When Ga₂In₂SSe₃ (P3m1) is calculated with r²SCAN+D3(BJ), the computed widest gap near the Fermi level is 1.159 eV and the computed gap between filled and empty levels is 1.159 eV.
We ran HSE06 hybrid DFT on Cu2HgSiS2Se2 (C2) and found that its computed widest gap near the Fermi level is 1.290 eV and its computed gap between filled and empty levels is 1.290 eV.
We ran HSE06 hybrid DFT on Si substituting for Nb in fergusonite YNbO4 (C2/c) (1 in 4) and found that its computed widest gap near the Fermi level is 4.641 eV, its computed gap between filled and empty levels is 0.000 eV, its net spin moment of the cell is 1 μB and its largest spin moment on one atom is 0.227 μB. Measurements on undoped YNbO4 (C2/c) find a band gap of 4.1 eV.
We ran HSE06 hybrid DFT on a silicon atom occupying a gallium lattice site (site 7 of 7) in As₃Ga₇P₄ (Cm) (site fraction 1/14) and found that its computed widest gap near the Fermi level is 1.657 eV and its computed gap between filled and empty levels is 0.000 eV.